compound	symmetry	system	functional	longest O bond length in the first coordination shell [Å]	ΔV/V [%]
NaH2OCl	Cmcm	at 4.5 GPa	GGA-PBEsol	0.995	-13.38